First-principles data

intermetallic Sc₂Al (P6₃/mmc), randomly distributed Sc_Al substitutional defects, 18% of Al sites, equivalent to 5.9 per 100 total lattice sites by DFT-PBEsol => typical distance from Al to the nearest Al 4.04 Å, typical distance from Al to the nearest Sc 2.82 Å, typical distance from Sc to the nearest Sc 3.05 Å